Computed values

crystal  symmetry  method  result
ordered Cs0.5Na0.5Sb  C2221  HSEsol  volume 40.0 Å³/atom
LiAgNiF6  P42nm  r2SCANh  largest atomic moment 1.63 μB; magnetisation 0.00 T; lead of parallel spins over the best other order -54 meV per magnetic atom
Li3NdBi2  P-3m1  r2SCAN meta-GGA  density 6.80 g/cm³; energy above competing phases -20 meV/atom; states at Fermi level 0.02 per eV per atom
Ba11Ta4V4O31  R-3m  r2SCAN meta-GGA  formation energy -3.20 eV/atom